Computed values

Compound, System, Method, Remark, "log₁₀ of the net reaction rate per surface site (s⁻¹) at 150 °C, side reactions ignored", "log₁₀ of the net reaction rate per surface site (s⁻¹) at 250 °C, side reactions ignored", "log₁₀ of the net reaction rate per surface site (s⁻¹) at 350 °C, side reactions ignored", "log₁₀ of the net reaction rate per surface site (s⁻¹) at 450 °C, side reactions ignored"
aminated m-HfO₂(001) with 3.8 bridging NH₂/nm² and 3.8 bridging OH/nm², "reaction C4H9S* + H* → BuSH at a full inhibitor layer of butanethiol (bound by BuSH + NH2* → C4H9S* + NH3; 3.8 per nm²), 1.06 nm² supercell", transition-state theory on ωB97M-V//r2SCAN+rVV10, r2SCAN+rVV10 missed its lab check on layers' densities and losses; a lower path may exist; the slab has a lower form, -2.7, 1.4, 4.0, 5.5